Simulation summary

PBEsol run on ZnHgSSe (P3m1) (remark: without LO-TO splitting) finished: top optical phonon = 311 cm-1
PET-OMat-S (machine-learned potential) run on Hf2Zr3Pb (P-6m2) (remark: without LO-TO splitting) finished: top optical phonon = 171 cm-1
MACE-MPA-0 (machine-learned potential) run on Nb3TaN4 (C2) (remark: without LO-TO splitting) finished: top optical phonon = 537 cm-1
PBE run on Ga2AgLi (Fm-3m) (remark: without LO-TO splitting) finished: top optical phonon = 278 cm-1